First-principles data

Formula & Space group & Functional & Result & expt. \\
\hline
EuB2O4 & Pbcn & r²SCAN & theoretical density 4.62 g/cm^3; energy above the lowest-energy combination of other phases 11 meV per atom; cohesive energy (E$_{coh}$) 6.57 eV per atom & density 4.61 g/cm³ \\
LiBa$_{2}$AlO$_{4}$ & Cmc2$_{1}$, #36 & r²SCAN & theoretical density 5.15 g/cm^3; cohesive energy (E$_{coh}$) 5.47 eV per atom & - \\
Cd$_{2}$Be$_{3}$Se$_{4}$S & P2$_{1}$, #4 & r2SCAN+rVV10 & theoretical density 4.92 g/cm^3; energy above the lowest-energy combination of other phases 58 meV per atom; cohesive energy (E$_{coh}$) 3.67 eV per atom & - \\
massicot (PbO) & - & r²SCAN & theoretical density 9.04 g/cm^3; energy above the lowest-energy combination of other phases 10 meV per atom; cohesive energy (E$_{coh}$) 4.04 eV per atom & density 9.64 g/cm³ (massicot (orthorhombic)), cohesive energy 3.4134 eV per atom (yellow, 0 K) \\